First-principles data

Q: What does HSE06 give for La5AlSi2O13 (Pm)?
A: The theoretical least direct gap is 6.15 eV.